With rev-vdW-DF2, we obtain for SiH3SiHSiH3 on Si-terminated TaSi2(10-12) with 7.9 Br atoms per nm² preadsorbed (lateral cell area: 1.53 nm²) (remark: the surface itself rearranges; an adsorbed state may be short-lived; the layer has a lower arrangement that the search missed; may include a further rebuilding of the surface) a d_min(Si_ads-Si_surf) of 2.44 angstrom, a longest Si-H bond length in the adsorbate of 1.50 angstrom and a Si–Si bond length in the adsorbate of 2.35 angstrom. With rev-vdW-DF2, we obtain for SiH3SiH2SiH2 on Co/Si-terminated CoSi(100) with 3.2 Me-amd nm⁻² preadsorbed (1.56 nm² cell, Me-amd: N,N'-dimethylacetamidinate) (remark: the layer has a lower arrangement that the search missed) a d_min(Si_ads-Si_surf) of 2.30 angstrom, a nearest surface Co distance from adsorbate Si of 2.38 angstrom, a nearest surface Co distance from adsorbate H of 1.61 angstrom, a longest Si-H bond length in the adsorbate of 1.67 angstrom and a max. Si-Si bond length (adsorbate) of 2.38 angstrom. With rev-vdW-DF2, we obtain for SiHBr adsorbed on Sc/Si-terminated ScSi(010) (axes c < a < b) (remark: some starts fell apart, so it may be short-lived) a d_min(Si_ads-Si_surf) of 2.48 angstrom, a nearest surface Sc distance from adsorbate Si of 2.88 angstrom, a silicon–hydrogen bond length in the adsorbate of 1.61 angstrom and a silicon–bromine bond length in the adsorbate of 2.39 angstrom. Calculations on atomic Si adsorbed on Si-terminated NbSi2(10-12) precovered with 13.7 Si per nm² (lateral cell area: 1.53 nm²) with rev-vdW-DF2 (remark: the surface itself rearranges; the layer has a lower arrangement that the search missed) yield a d_min(Si_ads-Si_surf) of 2.40 angstrom.